compound	space group	system	theory	remark	result	measured
RuAu3P3	P21/c	-	r²SCAN+rVV10	-	mass per unit volume 11.23 g/cm^3; decomposition energy ΔEd (compound minus competing phases) 76 meV atom⁻¹; atomization energy per atom 4.38 eV per atom; Fermi-level density of states 0.18 per eV per atom	-
LiSr2BrO6	Fm-3m	-	DFT-HSE06	-	calculated minimum vertical gap between the valence and conduction bands 2.76 eV	-
YHg2	P6/mmm	(11-22) surface	DFT-r2SCAN	-	electron work function 3.63 eV	-
SrZrO3	R-3	(01-12) surface	DFT-r2SCAN	-	specific surface energy 1.00 J/m^2	-
K3NaCd2Bi2O	Immm	(011) surface	DFT-r2SCAN	-	specific surface energy 0.31 J/m^2	-
AgZrNS	Pmn21	-	DFT-r2SCAN	-	bulk modulus B 103 GPa	-
TaMoO	P4/mmm	-	DFT-r2SCAN	-	atomic volume 12.8 Å³ per atom	-
FeP3N6	C2	-	r²SCAN+rVV10	-	mass per unit volume 3.47 g/cm^3; decomposition energy ΔEd (compound minus competing phases) -29 meV atom⁻¹; atomization energy per atom 4.87 eV per atom	-
Fe6SiP2	P-6	-	DFT-r2SCAN	-	formation enthalpy -0.26 eV per atom	-
PtGaAl	P4/nmm	-	DFT-r2SCAN	-	atomic volume 17.2 Å³ per atom	-
Mo2Mn2ZnAl2B2	Cmmm	-	DFT-r2SCAN	-	formation enthalpy -0.34 eV per atom	-
Mn2Pd	I4/mmm	-	DFT-r2SCAN	-	mass per unit volume 8.05 g/cm^3; atomization energy per atom 3.86 eV per atom; Fermi-level density of states 0.67 per eV per atom	-
PbMnZrO5	R-3	-	r²SCAN+U+rVV10	-	atomic volume 12.2 Å³ per atom	-
Sr3Er2Ru12O36	P-3m1	-	DFT-r2SCAN	-	atomic volume 13.2 Å³ per atom	-
RePdP2	P-3m1	-	r²SCAN+rVV10	-	total magnetic moment per atom 0.00 μ_B/atom	-
η-Mn3N2	I4/mmm	(110) surface	DFT-r2SCAN	-	electron work function 3.54 eV	-
Co2Au2Se5	P63/mmc	-	r²SCAN+rVV10	-	atomic volume 18.9 Å³ per atom	-
ordered Cd0.25Zn0.75O	I-42m	-	DFT-r2SCAN	-	formation enthalpy -1.50 eV per atom	-
MgS	P63/m	-	DFT-r2SCAN	-	calculated minimum vertical gap between the valence and conduction bands 3.40 eV	-
Ca2SnS4	I-4	-	r²SCAN+rVV10	-	atomic volume 30.1 Å³ per atom	-
Rh3V2O10	P42/mnm	-	r²SCAN+rVV10	the magnetic order is undecided	total magnetic moment per atom 0.07 μ_B/atom	-
Er2TiS5	P21/m	-	r²SCAN+rVV10	4f moments left out	total magnetic moment per atom 0.00 μ_B/atom	-
Sc3MnC4	Immm	(001) surface	DFT-r2SCAN	-	electron work function 2.09 eV	-
VNiB	Cmcm	-	DFT-r2SCAN	-	total magnetic moment per atom 0.00 μ_B/atom	-
BaZrWN4	P-1	-	DFT-r2SCAN	-	formation enthalpy -1.29 eV per atom	-
Pt4Ge5	Pmn21	-	DFT-r2SCAN	-	formation enthalpy -0.40 eV per atom	-
Na3Os5Pb2	P-3m1	-	DFT-r2SCAN	-	decomposition energy ΔEd (compound minus competing phases) 103 meV atom⁻¹; atomization energy per atom 4.97 eV per atom; Fermi-level density of states 0.58 per eV per atom	-
InReO4	I41md	-	DFT-r2SCAN	-	mass per unit volume 8.48 g/cm^3; decomposition energy ΔEd (compound minus competing phases) 105 meV atom⁻¹; atomization energy per atom 5.22 eV per atom	-
Ba3Ru2P4	I4/mmm	-	DFT-r2SCAN	the magnetic order is undecided	highest magnetic moment on any atom 0.31 μB; volume magnetization μ0M 0.03 T; Fermi-level spin polarization magnitude 35 %; energetic preference for ferromagnetism over the lowest-lying alternative ordering 0.0 meV per magnetic atom	-
Pd3Si	I-4	-	DFT-r2SCAN	-	formation enthalpy -0.58 eV per atom	Pd3Si (Pnma): formation enthalpy = -253 kJ/mol, or -0.655 eV/atom (298 K)
RhTaMoO7	C2221	non-spin-polarized	r²SCAN+rVV10	-	mass per unit volume 7.27 g/cm^3; atomization energy per atom 6.17 eV per atom	-
Ti3Mo2Mn4Al3C6	Cmcm	-	DFT-r2SCAN	-	bulk modulus B 159 GPa	-